Computed values

PBEsol ΔSCF on r2SCAN+rVV10 geometries predicts that an N atom (in C16H41HfN4; bonded to 2 C and Hf; N-C 1.46 Å, N-Hf 2.01 Å) of reacted Hf(NEt2)4 (turned into C16H41HfN4 (with H from the slab, on O)) on non-crystalline SiO₂ carrying 4.1 OH per nm² of surface (adsorbed at a surface density of 0.34 × 10¹⁴ per cm²) (remark: its lab check passed, but had no case like this; one small patch, and a learned potential made the glass; the surface is metastable, as it has a lower form; other products may be lower) has a N 1s core-electron binding energy (CEBE) from the adsorbate-free substrate's vacuum level on a scale anchored to one measured line of 403.02 eV. RPBE ΔSCF on r2SCAN+rVV10 geometries gives an N atom (bonded to 2 H, and to 2 Ta of the surface) of intact adsorbed NH2 on distorted, bare (100) slab of cubic TaN (adsorbed at a surface density of 0.65 × 10¹⁴ per cm²) (remark: its lab check passed, but had no case like this; the thin slab distorts; the surface is metastable, as it has a lower form; the slab is probably too thin, so it may be 0.4 eV off) a N 1s BE (vs. E_F, one-point calibration to experiment) of 398.59 eV and an E_B(N 1s) − E_B(substrate N 1s) of 0.14 eV. PBEsol ΔSCF on r2SCAN+rVV10 geometries predicts that a surface N atom (bonded to 3 Si, and to B of the adsorbate; 0.1 Å below the adsorbate-free surface's top heavy atom) beside intact adsorbed BCl3 on clean (0001) surface of β-Si₃N₄ (adsorbed at a surface density of 0.67 × 10¹⁴ per cm²) (remark: its lab check passed, but had no case like this; the surface is metastable, as it has a lower form; at best metastable, as a reacted form is lower) has a N 1s core-electron binding energy (CEBE) from the adsorbate-free substrate's vacuum level on a scale anchored to one measured line of 404.84 eV and an E_B(N 1s) − E_B(substrate N 1s) of 2.02 eV. PBEsol ΔSCF on r2SCAN+rVV10 geometries predicts that an N atom (in C2H7N, which has no bond to the surface; bonded to H and 2 C) of reacted Sn(NMe2)4 (split into C6H20N3Sn (with H2 from the slab, with no bond to the surface) and C2H7N (with H from the slab, with no bond to the surface)) on TiN(111) covered by 2/3 ML O + 1/3 ML OH, both on the N sites that continue the bulk lattice (adsorbed at a surface density of 1.08 × 10¹⁴ per cm²) (remark: its lab check passed, but had no case like this; an idealized termination; other products may be lower; the hole is probably overscreened in this small cell) has a N 1s BE (vs. E_F, one-point calibration to experiment) of 399.62 eV and an E_B(N 1s) − E_B(substrate N 1s) of 2.19 eV. HSE06 ΔSCF on r2SCAN+rVV10 geometries predicts that an N atom (bonded to 2 C and Hf) of intact adsorbed Hf(NMe2)4 on amorphous InGaZnO4 with 6.9 OH per nm² (coverage 0.86 per nm²) (remark: its lab check passed, but had no case like this; one small patch, and a learned potential made the glass; the surface is metastable, as it has a lower form) has a N 1s core-electron binding energy (CEBE) from the adsorbate-free substrate's vacuum level on a scale anchored to one measured line of 402.39 eV. RPBE ΔSCF on r2SCAN+rVV10 geometries predicts that an N atom (bonded to 2 C and Hf, and to Rh of the surface; one of 3 alike) of intact adsorbed HfCp(NMe2)3 on clean Rh(111) surface (adsorbed at a surface density of 1.01 × 10¹⁴ per cm²) (remark: its lab check passed, but had no case like this) has a N 1s BE (vs. E_F, one-point calibration to experiment) of 398.81 eV. RPBE ΔSCF on r2SCAN+rVV10 geometries gives an N atom (bonded to 2 C, and to Ru of the surface) of intact adsorbed pyridine on clean Ru(0001) surface (adsorbed at a surface density of 0.99 × 10¹⁴ per cm²) (remark: its lab check passed, but had no case like this) a N 1s BE (vs. E_F, one-point calibration to experiment) of 398.11 eV. PBEsol ΔSCF on r2SCAN geometries gives an N atom (bonded to 5 Ti at 1.98 to 2.35 Å; 2.5 Å from the defect's centre; in the electrode's outer plane) at interstitial N (1.7 Å into the monoclinic HfO2(010) from the electrode's outer plane) in a stack of monoclinic HfO2(010) between TiN(001) electrodes with 3.7 more O per nm² (remark: atoms' shifts narrowly missed their lab check; one small model of the interface; includes a wider rearrangement of the stack) a N 1s BE (vs. E_F, calibrated to one measured line) of 396.61 eV, a N 1s core-level shift (CLS) referenced to the mean binding energy within the electrode in the absence of the defect of -0.76 eV, an initial-state (IS) core-level shift ΔE_IS of N 1s, with the mean binding energy inside the electrode of the defect-free system taken as zero of -0.69 eV and a N 1s BE shift due to core-hole screening, relative to the mean line inside the electrode with the defect absent of -0.07 eV. PBEsol ΔSCF on r2SCAN+rVV10 geometries predicts that an N atom (in C9H24HfN3; bonded to 2 C and Hf, and to Zn of the surface; one of 2 alike) of the adsorbed product of the step Hf(NEtMe)4 → Hf(NEtMe)3* + NEtMe* on adsorbate-free wurtzite-type ZnO(10-10) (adsorbed at a surface density of 0.75 × 10¹⁴ per cm²) (remark: its lab check passed, but had no case like this; the product may have lower forms) has a N 1s core-electron binding energy (CEBE) from the adsorbate-free substrate's vacuum level on a scale anchored to one measured line of 403.62 eV. PBEsol ΔSCF on r2SCAN+rVV10 geometries gives an N atom (in C2H6N; bonded to 2 C, and to Si of the surface) of the adsorbed product of the step Si-H* + HfCp(NMe2)3 → Si-NMe2* + HfH(C5H5)(NMe2)2 on Si(100)-(2×1):H with H–Si–Si–H dimers (adsorbed at a surface density of 0.85 × 10¹⁴ per cm²) (remark: the product may have lower forms) a N 1s core-electron binding energy (CEBE) from the adsorbate-free substrate's vacuum level on a scale anchored to one measured line of 402.97 eV. HSE06 ΔSCF on r2SCAN+rVV10 geometries gives an N atom (bonded to 2 C, and to Hf of the surface) of intact adsorbed pyridine on fluorinated monoclinic HfO2(-111), with 18.3 F per nm² (coverage 0.76 per nm²) (remark: its lab check passed, but had no case like this; the surface is metastable, as it has a lower form; a bond of the surface opens) a N 1s core-electron binding energy (CEBE) from the adsorbate-free substrate's vacuum level on a scale anchored to one measured line of 406.13 eV. PBEsol ΔSCF on r2SCAN+rVV10 geometries predicts that an N atom (bonded to 2 H, and to 2 Mo of the surface) of intact adsorbed NH2 on clean Mo(110) surface (adsorbed at a surface density of 0.89 × 10¹⁴ per cm²) has a N 1s BE (vs. E_F, one-point calibration to experiment) of 398.11 eV. r2SCAN ΔSCF on r2SCAN+rVV10 geometries gives a surface N atom (bonded to 2 Al, and to C of the adsorbate; 0.1 Å above the adsorbate-free surface's top heavy atom) beside reacted CF2 (split into CF (on Al and N) and F (on Al)) on pristine AlN (10-10) facet (adsorbed at a surface density of 1.08 × 10¹⁴ per cm²) (remark: its lab check passed, but had no case like this; other products may be lower) a N 1s core-electron binding energy (CEBE) from the adsorbate-free substrate's vacuum level on a scale anchored to one measured line of 402.61 eV, an E_B(N 1s) − E_B(substrate N 1s) of 1.50 eV, a N 1s initial-state shift vs. the substrate line of 1.01 eV and a N 1s XPS shift due to final-state effects, measured from the substrate's own peak of 0.49 eV. r2SCAN ΔSCF on r2SCAN+rVV10 geometries gives an N atom (bonded to H and 2 C) of gaseous N,N'-dimethylacetamidine (HMe-amd) (isolated molecule) a N 1s CEBE (vs. vacuum, calibrated to one measured line) of 405.14 eV, a ΔE_B(N 1s) relative to N bound to 3 H in NH₃(g) of -0.38 eV, a N 1s CLS in the initial-state approximation, relative to N bonded to 3 H in an isolated NH₃ molecule of 0.97 eV and a screening contribution to the N 1s binding energy shift with respect to N bound to 3 H atoms in gaseous NH₃ of -1.35 eV.